a free-standing (111) film of 5 cation layers cut from non-polar orthorhombic (Pbcn) Hf0.5Zr0.5O2 (indexed on a 4.9 × 5.7 × 5.2 Å cell, Hf and Zr in alternate planes, with 2 H2O taken up on each face per 48 Å² cell) was studied in PBEsol on r2SCAN+rVV10 geometries (remark: the same calculation in r2SCAN+rVV10 missed its lab check; it may have no barrier to the lower form; only metastable), where its specific surface energy (mean of both faces, relative to the crystal and free H2O at 0 K) equals 0.2 J m⁻².
Within LDA on r2SCAN+rVV10 geometries, the 6-cation-layer free-standing (001) slab of α-PbO₂-structured GeO₂ (Pbcn) (indexed on a 4.3 × 5.3 × 4.8 Å cell, 2×1 cell, with 5 H2O taken up on each face per 46 Å² cell) (remark: the same calculation in r2SCAN+rVV10 missed its lab check) is found to have a specific surface energy (mean of both faces, relative to the crystal and free H2O at 0 K) of -1.4 J m⁻² and an adsorption energy per H₂O relative to the bare film (negative if favorable) of -1.694 eV.
Within r2SCAN+rVV10, a T-phase (P42/nmc) HfO₂ (110) film with 6 layers of metal ions and vacuum on both sides (indexed on a 3.6 × 3.6 × 5.2 Å cell, with 1 NH3 taken up on each face per 26 Å² cell) (remark: not checked against measurements; it may have no barrier to the lower form; only metastable) is found to have a specific surface energy (mean of both faces, relative to the crystal and free NH3 at 0 K) of 1.4 J m⁻², an energy above the monoclinic bulk (space group P21/c), with NH₃ referenced to the free molecule at 0 K of 509.6 meV per cation and an E_rel with respect to the lowest minimum located for this film of 218 meV per cation.
free-standing GaN(110) film, zinc blende (F-43m), 10 cation layers (indexed on a 4.5 × 4.5 × 4.5 Å cell, 2×2 cell, with 3 H2O taken up on each face per 57 Å² cell) was studied in one-shot HSE06 on r2SCAN+rVV10 orbitals and geometries (remark: the same calculation in r2SCAN+rVV10 missed its lab check), where its specific surface energy (mean of both faces, relative to the crystal and free H2O at 0 K) equals 0.0 J m⁻² and its adsorption energy per H₂O relative to the bare film (negative if favorable) equals -2.268 eV.